Computed values

Formula & Symmetry & Theory & Volume [Å³ per atom] \\
\hline
In8Bi3 & C2/m & r²SCAN+rVV10 & 27.8 \\
RbTiNbO$_5$ & Pnma & DFT (r2SCAN) & 14.6 \\